Simulation summary

We ran DFT (r2SCAN) on the (221) surface of TaFe7C (Cmmm) and found that its E_surf is 2.39 J m⁻². When CrZn3P4 (P21/c) is calculated with r2SCAN+rVV10, the average volume per atom is 17.4 A^3/atom.